Simulation summary

step SiCl₂N(C(CH₃)(NCH(CH₃)₂))(CH(CH₃)₂)(ad) → SiClN(C(CH₃)(NCH(CH₃)₂))(CH(CH₃)₂)(ad) + Cl(ad) at the Ni-terminated (100) face of δ-phase Ni₂Si (axis convention b < a < c) by optB88-vdW//rev-vdW-DF2 (remark: not checked against measurements) → surface reaction energy ΔE, each adsorbate in its own cell -0.35 eV
surface reaction RuO₄_ads → RuO₃_ads + O_ads on single-crystal Ru(10-11) by rev-vdW-DF2 (remark: this method puts whole depositions too far uphill) → surface reaction energy ΔE, each adsorbate in its own cell -0.55 eV
hydrogenated silicon-rich silicon nitride (SRN, a-SiN:H, H atomic fraction 13%) represented by Si₅₂N₅₆H₁₆, reaction Si-Si + HF → Si-F + H-Si of one molecule with one Si-Si bond, at a single typical bond 2.41 Å long, where the attacked atom has 1 Si–H, 2 Si–N and 1 Si–Si bonds and the leaving atom has 3 Si–N and 1 Si–Si, its back-bonds at 107°, 110° and 111° to the reacting bond by PBE0-D3(BJ) on r²SCAN+rVV10 geometries (remark: the same calculation in r2SCAN+rVV10 missed its lab check on reaction energies; the glass is a bond-switching model) → product-state energy with the free molecule plus empty glass as the zero of energy (negative = more stable) -0.92 eV
COOH* fragmentation step giving CO* + OH* on a CoSi(100) slab with an Co/Si mixed termination by optB88-vdW//rev-vdW-DF2 (remark: not checked against measurements) → surface reaction energy ΔE, each adsorbate in its own cell -1.21 eV